{"formula": "ZnIn5Te8", "sg": "C2", "case": "neutral Vac_In center (site 1 of 4), relative to the pure elements, supercell of 28 atoms", "xc": "r2SCAN", "formation energy [eV]": 0.5}
{"formula": "MgCd2SnO4", "sg": "Amm2", "case": "neutral Mg_Cd center, relative to the pure elements, supercell of 32 atoms", "xc": "HSE06+D3(BJ)", "remark": "doubtful: it includes the strain energy of another functional's geometry", "formation energy [eV]": -3.1}
{"formula": "TiCoGe2", "sg": "P4/nmm", "case": "neutral Vac_Ti center, relative to the pure elements, supercell of 32 atoms", "xc": "r2SCAN", "formation energy [eV]": 2.9}
{"formula": "ZrNiGe2", "sg": "P4/nmm", "case": "neutral Zr_Ni center, relative to the pure elements, supercell of 32 atoms", "xc": "r2SCAN", "formation energy [eV]": 1.0}